transition-state theory on HSE06-D3(BJ)//r2SCAN+rVV10 predicts that methoxo(methyl)bis(methylcyclopentadienyl)hafnium adsorbed on a-SiO2 (4.1 Si-CH3/nm²) (in-plane cell area 1.45 nm², pressure of the gas 10 Pa) (remark: not checked against measurements; one patch of a glass that a learned potential made; the slab may have a lower form) has a log10 of the equilibrium fractional coverage by the intact molecule, ignoring reactions (250 °C) of -7.0. transition-state theory on ωB97M-V//r2SCAN+rVV10 predicts that Mo(CO)6 adsorbed on a full inhibitor layer of butanal (bound by butanal → C4H8O*; 0.9 per nm²) on amorphous Si3N4 with 4.3 NH2 and 4.3 NH per nm² (1.16 nm² cell, gas at 10 Pa) (remark: not checked against measurements; one patch of a glass that a learned potential made; the slab has a lower form; with estimated vibrations) has a log10 of the equilibrium fractional coverage by the intact molecule, ignoring reactions (250 °C) of -7.0. transition-state theory on rev-vdW-DF2//r2SCAN+rVV10 predicts that hexafluoroacetylacetone (enol) adsorbed on clean W(110) (in-plane cell area 1.13 nm², pressure of the gas 10 Pa) (remark: this method missed its lab check on desorption) has a log10 of the equilibrium fractional coverage by the intact molecule, ignoring reactions (250 °C) of 0.0. transition-state theory on rev-vdW-DF2//r2SCAN+rVV10 gives (benzene)(1,3-cyclohexadiene)ruthenium adsorbed on a full inhibitor layer of butanethiol (bound by BuSH → C4H9S* + ½ H2; 5.7 per nm²) on clean Ru(0001) (in-plane cell area 1.57 nm², pressure of the gas 10 Pa) (remark: not checked against measurements; with estimated vibrations) a log10 of the equilibrium fractional coverage by the intact molecule, ignoring reactions (250 °C) of -10.2.